Calculated properties

Within r²SCAN, IrCa2B10 (space group No. 55) is found to have a field gradient Vzz (Ir) of -28.4 ×10²¹ V/m² and a field gradient's asymmetry (Ir) of 0.86. Within r²SCAN, AuPd5Ge (space group No. 123) is found to have a field gradient Vzz (Au) of 2.61 ×10²¹ V/m², a field gradient's asymmetry (Au) of 0.00, a quadrupole coupling size (Au) of 34.5 MHz and a highest NQR line (Au) of 17.3 MHz. AuPtMg (space group No. 63) was studied in r²SCAN, where its field gradient Vzz (Pt) equals 15.1 ×10²¹ V/m² and its field gradient's asymmetry (Pt) equals 0.13. Within r²SCAN, PtRh2Co8 (space group No. 12) is found to have a field gradient Vzz (Pt) of -2.01 ×10²¹ V/m² and a field gradient's asymmetry (Pt) of 0.05. AgPtCa6 (space group No. 38) was studied in r²SCAN, where its field gradient Vzz (Pt) equals 7.70 ×10²¹ V/m² and its field gradient's asymmetry (Pt) equals 0.05. Within r²SCAN, TaNbPdPt (space group P4mm) is found to have a field gradient Vzz (Pt) of -21.8 ×10²¹ V/m² and a field gradient's asymmetry (Pt) of 0.00. digold sulfide (space group No. 224) was studied in r²SCAN, where its field gradient Vzz (Au) equals -51.6 ×10²¹ V/m², its field gradient's asymmetry (Au) equals 0.00, its quadrupole coupling size (Au) equals 683 MHz and its highest NQR line (Au) equals 341 MHz. Within r²SCAN, IrSn (space group P6/mmm) is found to have a field gradient Vzz (Ir) of 17.9 ×10²¹ V/m², a field gradient's asymmetry (Ir) of 0.85, a quadrupole coupling size (Ir) of 354 MHz and a highest NQR line (Ir) of 197 MHz. Within r²SCAN, Pt2IrFe2 (space group No. 71) is found to have a field gradient Vzz (Ir) of 13.9 ×10²¹ V/m², a field gradient's asymmetry (Ir) of 0.91, a quadrupole coupling size (Ir) of 273 MHz and a highest NQR line (Ir) of 155 MHz. Pt2HfSc2 (space group No. 127) was studied in r²SCAN, where its field gradient Vzz (Hf) equals 23.2 ×10²¹ V/m². Within r²SCAN, Ga7Au2Ca3 (space group No. 166) is found to have a field gradient Vzz (Au) of -8.97 ×10²¹ V/m², a field gradient's asymmetry (Au) of 0.00, a quadrupole coupling size (Au) of 119 MHz and a highest NQR line (Au) of 59.3 MHz. Within r²SCAN, Zn2IrSr2 (space group No. 12) is found to have a field gradient Vzz (Ir) of -10.5 ×10²¹ V/m², a field gradient's asymmetry (Ir) of 0.66, a quadrupole coupling size (Ir) of 207 MHz and a highest NQR line (Ir) of 111 MHz. Within r2SCAN+rVV10, SrCaHgAs2 (space group Cmc21) is found to have a field gradient Vzz (Hg) of 18.6 ×10²¹ V/m², a field gradient's asymmetry (Hg) of 0.28, a quadrupole coupling size (Hg) of 174 MHz and a highest NQR line (Hg) of 88.3 MHz. Within r2SCAN+rVV10, NiAu2Bi4 (space group R-3m) is found to have a field gradient Vzz (Au) of -6.92 ×10²¹ V/m² and a field gradient's asymmetry (Au) of 0.00. Ir2VNbCa (space group No. 119) was studied in r²SCAN, where its field gradient Vzz (Ir) equals -26.6 ×10²¹ V/m², its field gradient's asymmetry (Ir) equals 0.08, its quadrupole coupling size (Ir) equals 525 MHz and its highest NQR line (Ir) equals 263 MHz. Within r²SCAN, Mg3PtAg2 (space group P4/mmm) is found to have a field gradient Vzz (Pt) of 2.74 ×10²¹ V/m² and a field gradient's asymmetry (Pt) of 0.00. Within r²SCAN, Ga4In3AuBa2 (space group No. 115) is found to have a field gradient Vzz (Au) of -6.85 ×10²¹ V/m² and a field gradient's asymmetry (Au) of 0.00. YAuSi (space group P-6m2) was studied in r²SCAN, where its field gradient Vzz (Au) equals 26.6 ×10²¹ V/m², its field gradient's asymmetry (Au) equals 0.00, its quadrupole coupling size (Au) equals 351 MHz and its highest NQR line (Au) equals 176 MHz. PtSc3Si3 (space group No. 12) was studied in r²SCAN, where its field gradient Vzz (Pt) equals 21.6 ×10²¹ V/m² and its field gradient's asymmetry (Pt) equals 0.04. Within r²SCAN, IrNi4Co5 (space group No. 1) is found to have a field gradient Vzz (Ir) of -4.84 ×10²¹ V/m², a field gradient's asymmetry (Ir) of 0.48, a quadrupole coupling size (Ir) of 95.6 MHz and a highest NQR line (Ir) of 49.6 MHz. Within r²SCAN, IrV3Hf2 (space group No. 166) is found to have a field gradient Vzz (Ir) of -4.64 ×10²¹ V/m², a field gradient's asymmetry (Ir) of 0.00, a quadrupole coupling size (Ir) of 91.5 MHz and a highest NQR line (Ir) of 45.7 MHz. CuIr2Mg3 (space group No. 65) was studied in r²SCAN, where its field gradient Vzz (Ir) equals -4.78 ×10²¹ V/m², its field gradient's asymmetry (Ir) equals 0.24, its quadrupole coupling size (Ir) equals 94.4 MHz and its highest NQR line (Ir) equals 47.6 MHz. IrLaC (space group No. 131) was studied in r²SCAN, where its field gradient Vzz (Ir) equals -81.7 ×10²¹ V/m² and its field gradient's asymmetry (Ir) equals 0.05. Within r2SCAN+rVV10, AuLa4PTe2 (space group No. 10) is found to have a field gradient Vzz (Au) of -20.1 ×10²¹ V/m², a field gradient's asymmetry (Au) of 0.41, a quadrupole coupling size (Au) of 266 MHz and a highest NQR line (Au) of 137 MHz.